DFT results

- amorphous InGaZnO4, O atom (bonded to 1 In, 2 Ga and 1 Zn; to 1 In, 1 Ga and 2 Zn without the defect; 3.99 Å from the defect) at an O vacancy (charge +2; the missing O was bonded to 1 In and 2 Zn; nearest metals Zn at 2.0 Å, In at 2.2 Å, Zn at 2.4 Å, Ga at 2.7 Å and Ga at 2.7 Å): LAK on r2SCAN geometries (remark: such values missed their lab check; a learned potential made the glass) electric quadrupole coupling constant C_Q of the O-17 nucleus 1.99 MHz
- reaction HfCpNCl* → HfNCl* + (Cp)* on Hf/N-terminated HfN(100): r2SCAN+rVV10//rev-vdW-DF2 (remark: this method puts whole depositions too far uphill) reaction energy at infinite separation of the adsorbed species 0.44 eV
- Mg/Hf co-substituted wurtzite GaN with cation-site fractions of 16.7% Mg and 16.7% Hf, (0001) film, 0% biaxial strain, one Ga32Mg8Hf8N48 SQS, lowest-barrier unconstrained switching path found, 48 f.u.: r2SCAN+rVV10 (remark: not checked against measurements) ferroelectric switching barrier 89.6 meV per formula unit
- ZnTe, tellurium divacancy (V_Te–V_Te), global-minimum configuration found for each charge state: HSE06 (remark: the pair may not be bound; not checked against measurements) change in charged-state formation energy at EF = VBM, q = +4, hydrostatic ΔV/V = -1.5% 320 meV, change in charged-state formation energy at EF = VBM, q = +4, hydrostatic ΔV/V = +1.5% -325 meV, change in defect formation energy at -2% biaxial strain in the (001) plane, most favorable orientation, charge state +4, Fermi level at the VBM 579 meV, change in defect formation energy at +2% biaxial strain in the (001) plane, most favorable orientation, charge state +4, Fermi level at the VBM -64 meV, change in defect formation energy at -1% strain under uniaxial stress along [110] for charge state +4, most favorable orientation, Fermi level at the VBM 277 meV, change in defect formation energy at +1% strain under uniaxial stress along [110] for charge state +4, most favorable orientation, Fermi level at the VBM -9 meV
- ZnO, As on the O site (As_O), total magnetic moment 0 μB for q = +5 and 1 μB for q = +4, metastable configuration at q = +5: DD-r2SCAN (remark: it has rearranged away from the named sites; one charge is never the lowest (negative U); the same atoms are lower as another defect; an unsure charge correction) (+5/+4) transition level above the valence band 1.47 eV, (+5/+4) transition level below the conduction band 1.88 eV
- unsupported (-111) nanosheet comprising 6 cationic layers of m-ZrO2 (P21/c), clean, co-doped with 1 La_Zr + 1 F_O per 44 Å² cell in the outermost cation layer: r2SCAN+rVV10 (remark: not checked against measurements) average bond-vector change from doping in cation layer 1, counting from the doped side 0.29 angstrom, average bond-vector change from doping in cation layer 2, counting from the doped side 0.07 angstrom, average bond-vector change from doping in cation layer 3, counting from the doped side 0.02 angstrom, average bond-vector change from doping in cation layer 4, counting from the doped side 0.01 angstrom, average bond-vector change from doping in cation layer 5, counting from the doped side 0.00 angstrom, average bond-vector change from doping in cation layer 6, counting from the doped side 0.00 angstrom
- single interstitial Ir atom in a-MgAl2O4, +1 charge state, Fermi level at the middle of the gap, averaged over supercells using the most stable site in each: HSE06 on r2SCAN geometries (remark: not checked against measurements; a learned potential made the glass) solution energy relative to a free Ir atom -2.94 eV
- Ni(tmeda)(C2H5)Cl adsorbed on Al-terminated NiAl(100), tmeda: tetramethylethylenediamine: r2SCAN+rVV10//rev-vdW-DF2 (remark: the same calculation in rev-vdW-DF2 missed its lab check; a bond is so stretched that an adsorbate may be little more than its pieces; a pose with a barely broken bond is lower; some starts fell apart, so it may be short-lived) formation energy referenced to solid Ni and gas-phase CH4, NH3, HCl and H2 5.31 eV
- hafnon (HfSiO4), vanadium on the Hf site, M_tot = 0 μ_B at q = +1, M_tot = 1 μ_B at q = 0: HISS + one-dimensional multiphonon theory with HSE06 coupling (remark: such values missed their lab check badly, and real capture can be far faster) direct multiphonon-emission cross section for valence-band hole capture at 300 K, q = 0 1.7e-16 cm²
- 2H-phase MoS2 (P63/mmc) with 2% Re-for-Mo substitution (dopant concentration 3.7×10²⁰ cm⁻³), layered bulk crystal, periodic neutral dopants, pristine r2SCAN+rVV10 cell, no SOC: LAK on r2SCAN+rVV10 geometries (remark: not checked against measurements; its carriers are neither clearly free nor bound) conduction band velocity normalized to the undoped band's at the level one electron per dopant would reach (corrected for the dopant array's band folding) 0.96, spectral weight of the unfolded conduction band at the level corresponding to one electron per dopant 89 %, site-projected CB weight on Re (at the filling level for 1 electron/dopant) 5.5 %, projection of the pristine host conduction band onto the atom the dopant replaces, at the Fermi energy assuming one electron per dopant 1.4 %
- clean Rh(111), Ti atom (in I3Ti; bonded to 3 I, and to 4 Rh of the surface) of reacted TiI4 (split into I3Ti (on Rh) and I (on Rh)), areal coverage of 1.01 per square nanometer: r2SCAN ΔSCF on r2SCAN+rVV10 geometries (remark: not checked against measurements; other products may be lower; less sure for a transition metal in a compound) core-level Ti 2p3/2 binding-energy shift (relative to Ti bonded to 4 I in gaseous titanium tetraiodide, after adding the adsorbate-free surface's work function) -3.58 eV, initial-state part of the Ti 2p3/2 shift (relative to Ti bonded to 4 I in gaseous titanium tetraiodide, after adding the adsorbate-free surface's work function) -1.12 eV, final-state (screening) part of the Ti 2p3/2 shift (relative to Ti bonded to 4 I in gaseous titanium tetraiodide, after adding the adsorbate-free surface's work function) -2.46 eV
- bare AlN(10-10), surface Al atom (bonded to 3 N, and to Co of the adsorbate; level with the adsorbate-free surface's top heavy atom) beside intact adsorbed CoCp(CO)2, coverage 1.08 per nm²: PBEsol ΔSCF on r2SCAN+rVV10 geometries (remark: its lab check passed, but had no case like this) Al 2p3/2 core-level shift with respect to the substrate line 0.29 eV
- monoclinic Ga2O3, Ca–C complex (Ca_Ga–C_O), global-minimum configuration found for each charge state: r²SCAN (remark: the pair may not be bound; its two charges lie on unlike sites or axes; not checked against measurements) (0/-2) transition level above the valence band 2.74 eV, pressure derivative of the (0/-2) level position above the valence-band maximum 26 meV/GPa, d[EC − ε(0/-2)]/dP 19 meV/GPa
- an O vacancy with added H near the interface of amorphous La2O3 on amorphous SiO2, 2.4 Å into the amorphous La2O3 from interface 1: HSE06 (remark: one site in one model; a lower electronic state wasn't relaxed; a broken-symmetry spin state; includes a wider rearrangement of the stack; not checked against measurements) binding energy of H relative to interstitial H at 5.5 Å into the amorphous La2O3, positive for bound, EF at the a-La2O3 CBM -0.50 eV
- Os2Al3 [I4/mmm, tetragonal], freestanding [110]-oriented nanowire, 0.99 nm in diameter,, 25 atoms/cell, cell formula Al15Os10: r²SCAN (remark: not checked against measurements; partly reconstructed from the ideal cut; magnetic here, unlike the bulk, perhaps spuriously) formation energy per atom relative to the parent bulk crystal at 0 K 0.918 eV/atom, excess energy per unit nominal surface area at 0 K 2.68 J/m^2
- proton-transfer transition state of the gas-phase ligand exchange HfCl4 + CH3C(O)OH → Hf(CH3C(O)O)Cl3 + HCl, on the S = 0 spin surface: ωB97X-D3(BJ) breaking Hf–Cl bond length 2.65 angstrom, Mayer bond order for the Hf-Cl bond being cleaved 0.49, breaking H–O bond length 1.30 angstrom, Mayer bond order for the H-O bond being cleaved 0.31, distance between the Hf and O atoms of the bond being made 2.23 angstrom, Mayer's bond order for the nascent hafnium-oxygen bond 0.80
- amorphous In-Ga mixed oxide with a molar In-to-Ga ratio of 1:2, O vacancy (charge +1): r²SCAN (remark: not checked against measurements; a learned potential made the glass; such forms are almost never the stable ones; some sites may ionize in a larger cell) second-moment width √M2 of the whole EPR spectrum from In, Ga and H hyperfine couplings (mean value for 28 sites) 174.6 mT, SD of the complete ESR hyperfine pattern from In, Ga and H (minimum of 28 sites) 51.7 mT, standard deviation σ of the entire electron paramagnetic resonance spectrum due to indium, gallium and hydrogen hyperfine splittings, largest of 28 sites 638.6 mT, site-to-site variability (1σ) of the overall EPR envelope width, taken as a standard deviation, from In, Ga and H hyperfine structure (28 sites) 143.9 mT
- otherwise bare GaAs(110), reaction H* + H* → H2(g) (recombinative desorption) at two top atoms that face each other across a trough (Ga-H and As-H), 1.35 nm² supercell: r2SCAN+rVV10 (remark: not checked against measurements) reaction energy including product desorption -0.20 eV, reaction energy with products still adsorbed -0.28 eV, energy needed to release the adsorbed product into the gas phase 0.08 eV
- reaction AlH3(N(CH3)3)* → AlH2(N(CH3)3)* + H* on Al-terminated Al3Ti(110) precovered with 6.4 I per nm², supercell area of 1.4 nm²: optB88-vdW//rev-vdW-DF2 (remark: the same calculation in rev-vdW-DF2 missed its lab check on clean surfaces' barriers; the layer has a lower arrangement that the search missed; any barrier to entering the layer is left out) saddle-point energy with respect to the gaseous reactant -1.05 eV
- reaction Ni(CH2CHCH2)(Cp)* → Ni(cyclo[CCHCHCHCH])(CH2CHCH2)* + H* on Si-terminated NiSi2(111) precovered with 15.6 Ni per nm², supercell area of 1.15 nm²: harmonic transition-state theory on rev-vdW-DF2 (remark: this method missed its lab check on clean surfaces' barriers; may be too fast, as any rise to the separated fragments isn't counted) base-10 logarithm of the forward reaction rate constant in s⁻¹ at 200 °C 3.6, base-10 logarithm of the forward reaction rate constant in s⁻¹ at 300 °C 5.4, base-10 logarithm of the forward reaction rate constant in s⁻¹ at 400 °C 6.6, log10 of the probability of reaction per surface impingement from the gas at 300 °C 0.0
- orthorhombic Pca21 HfO2 in which La atoms clustered next to one another take 12.5% of the metal sites and 3.12% of the O atoms are removed to balance the charge, no applied stress, Hf28La4O62 supercell, polarity inversion in 32 f.u. via the lowest-energy unconstrained route found: HSE06 on r2SCAN+rVV10 geometries (remark: not checked against measurements; the polar phase is strongly distorted) ferroelectric switching barrier 5.5 meV per formula unit
- NH2/NH-terminated β-Si3N4(0001) (6.0 NH2 nm⁻², 6.0 NH nm⁻²), band of the Si-N stretch of NH bonded to Hf and Si (mixed with the twist of NH2 bonded to Hf and Si; one mode per cell) at the reacting site after the step N-H* + N-Hf(NH2)3* → (N)2Hf(NH2)2* + NH3 (earlier: HfCl4 binds at N-H and loses Cl as HCl, then NH3 replaces the grafted group's Cl with NH2, releasing HCl (three times)), 1.5 nm² surface cell: PBEsol (remark: the product may have lower forms) mean length of the bonds involved in the stretch 1.734 angstrom
- TiB2 [P6/mmm, hexagonal], vacancy-assisted Sn migration, at a Ti lattice site with a paired Ti vacancy, rich limits bounded by the pure elements or by spontaneously forming vacancies, no competing compounds included: PBEsol on r2SCAN geometries (remark: the same calculation in r2SCAN missed its lab check; may not be converged with the cell's size; an upper bound; diffusion in real samples may be far faster) Q with thermal equilibrium vacancies (Ti-rich limit) 10.94 eV, Q with thermal equilibrium vacancies (B-rich limit) 7.55 eV
- Sn at the coincidence interface of Mo(110) with Si-terminated 3C-SiC(111), one solute atom per 0.84 nm², matched at 6:5 surface cells, rotated by 19.5°, SiC strained by 2.3% and 0.2%: r²SCAN (remark: this method missed its lab check; an idealized interface, with no sites tried inside the SiC) ΔW_sep per solute atom (Rice-Wang), solute on the Mo fracture surface, negative for embrittlement -2.46 eV, Δ(2γ_int), solute on the Mo fracture surface -0.47 J/m^2